{"formula": "GaAl2PAs2", "sg": "P3m1", "case": "+0.75% uniaxial strain along [0001]", "xc": "GFN1-xTB (tight binding)", "strain energy E_s [meV per atom]": 0.414, "uniaxial stress (+ tensile, − compressive) [GPa]": 0.798}
{"formula": "ordered MoSe₀.₂₅S₁.₇₅", "sg": "Cm", "case": "biaxial ε_∥ = +0.75%, (001) plane", "xc": "MACE-MPA-0+D3(BJ) (machine-learned potential)", "strain energy E_s [meV per atom]": 1.128, "average in-plane stress (σ_xx + σ_yy)/2 (tensile > 0) [GPa]": 1.321}
{"formula": "Ti₃Al", "sg": "P6₃/mmc", "case": "-2.25% biaxial strain parallel to (0001), zero out-of-plane strain", "xc": "GGA-PBE", "strain energy E_s [meV per atom]": 17.55, "average in-plane stress (σ_xx + σ_yy)/2 (tensile > 0) [GPa]": -6.780}
{"formula": "ZrGeO₄", "sg": "R3̄m", "case": "[11̄00]–[0001] shear strain: +2.4%", "xc": "r²SCAN", "strain energy E_s [meV per atom]": 0.730, "shear stress τ [GPa]": 0.371}
{"formula": "SnGe₃Si₂N₈", "sg": "Pm", "case": "[001]–[010] shear strain: +4.5%", "xc": "MACE-MPA-0 (machine-learned potential)", "strain energy E_s [meV per atom]": 4.106, "shear stress τ [GPa]": 2.292}
{"formula": "CdHgBr₂I₂", "sg": "P4̄m2", "case": "+1% [110] uniaxial strain", "xc": "PBE+D3(BJ)", "strain energy E_s [meV per atom]": 0.071, "uniaxial stress (+ tensile, − compressive) [GPa]": 0.071}
{"formula": "TiSi₂O₆", "sg": "C2", "case": "biaxial ε_∥ = +1%, (100) plane", "xc": "MACE-MPA-0 (machine-learned potential)", "strain energy E_s [meV per atom]": 0.689, "average in-plane stress (σ_xx + σ_yy)/2 (tensile > 0) [GPa]": 0.705}
{"formula": "ordered SnS₀.₅Se₁.₅", "sg": "P3m1", "case": "biaxial ε_∥ = -1%, (0001) plane", "xc": "PBE+D3(BJ)", "strain energy E_s [meV per atom]": 1.927, "average in-plane stress (σ_xx + σ_yy)/2 (tensile > 0) [GPa]": -1.264}
{"formula": "ScCu₂", "sg": "I4/mmm", "case": "+1.6% biaxial strain parallel to (001), zero out-of-plane strain", "xc": "PET-MAD-S 1.6 (machine-learned potential)", "strain energy E_s [meV per atom]": 4.791, "average in-plane stress (σ_xx + σ_yy)/2 (tensile > 0) [GPa]": 3.109}
{"formula": "cubic perovskite LaAlO₃", "case": "biaxial ε_∥ = +1%, (001) plane", "xc": "GGA-PBEsol", "strain energy E_s [meV per atom]": 2.553, "average in-plane stress (σ_xx + σ_yy)/2 (tensile > 0) [GPa]": 3.835}
{"formula": "Cd₆S₃SeTe₂", "sg": "P3m1", "case": "biaxial ε_∥ = +2%, (112̄0) plane", "xc": "GGA-PBEsol", "strain energy E_s [meV per atom]": 4.817, "average in-plane stress (σ_xx + σ_yy)/2 (tensile > 0) [GPa]": 1.453}
{"formula": "GeSi₂O₆", "sg": "C2", "case": "+1.5% biaxial strain parallel to (100), zero out-of-plane strain", "xc": "GGA-PBE", "strain energy E_s [meV per atom]": 1.556, "average in-plane stress (σ_xx + σ_yy)/2 (tensile > 0) [GPa]": 1.442}
{"formula": "Sn₂Si₃C₄Ge", "sg": "R3m", "case": "biaxial ε_∥ = -0.5%, (0001) plane", "xc": "MACE-MPA-0 (machine-learned potential)", "strain energy E_s [meV per atom]": 0.513, "average in-plane stress (σ_xx + σ_yy)/2 (tensile > 0) [GPa]": -1.112}
{"formula": "Bi₂Se", "sg": "P3̄m1", "case": "+2.4% biaxial strain parallel to (101̄0), zero out-of-plane strain", "xc": "GGA-PBEsol", "strain energy E_s [meV per atom]": 10.41, "average in-plane stress (σ_xx + σ_yy)/2 (tensile > 0) [GPa]": 2.131}
{"formula": "Sn₅Ge₃Si₄", "sg": "P3m1", "case": "-1.5% [11̄00] uniaxial strain", "xc": "HSEsol", "remark": "doubtful: it includes the strain energy of another functional's geometry", "strain energy E_s [meV per atom]": 1.556}
{"formula": "InGa₂AlO₆", "sg": "R3", "case": "[0001]–[112̄0] shear strain: +2.25%", "xc": "r²SCAN", "strain energy E_s [meV per atom]": 1.408, "shear stress τ [GPa]": 1.929}